First-principles data

Task: estimate the r2SCAN molecular dynamics result for the recoil ejection of F from the surface of originally bare monoclinic ZrO2(-111) on which O has been replaced by 2 F at 0.8 per nm² (kick along the outward normal to the F atom, which has 2 F-Zr bonds to the surface and lies 0.18 Å below the highest atom, 1.33 nm² cell at 0 K, one trajectory after a recoil of 8.194 eV) (remark: the fragment may still share charge with the slab where its flight was stopped).
Answer: kinetic energy of the F along the normal (at 6.01 fs) 7.32 eV, kinetic energy of the F along the normal (at 12.57 fs) 5.83 eV, kinetic energy of the F along the normal (at 18.66 fs) 4.70 eV, kinetic energy of the F along the normal (at 26.87 fs) 3.64 eV, kinetic energy of the F along the normal (at 36.12 fs) 2.88 eV and kinetic energy of the F along the normal (at 44.61 fs) 2.41 eV